Calculated properties

Compound & Space group & Case & Method & Remark & Result \\
\hline
In4GaAsSb4 & Imm2 & neutral Sb vacancy (site 3 of 4), 30-atom cell, from the pure elements & DFT-PBEsol & - & defect formation enthalpy ΔHf 2.06 eV \\
Ba3Sn2BiO9 & P-3m1 & neutral Ba vacancy (site 2 of 2), 30-atom cell & r2SCAN+SOC & doubtful: the average over energy may be far from the value at the Fermi level itself, and can even change the other way & density of states within about 0.4 eV of the Fermi energy 0.253 states/eV per atom \\
Pb4Rh4TiHf3Li4 & P-43m & - & EV93 & - & me* 2.80 m_e \\
CdI2-type silicon(IV) sulfide & - & substitutional Mn impurity at the Si site, 1 of 9 replaced & SCAN & doubtful: it includes the strain energy of another functional's geometry & substitutional energy -0.56 eV \\